Simulation summary

VO(OiPr)3 adsorbed on bare Cu(111), associative (non-dissociative) adsorption at 0.67 nm⁻²; rev-vdW-DF2; d_min(O_ads-Cu_surf): 2.29 Å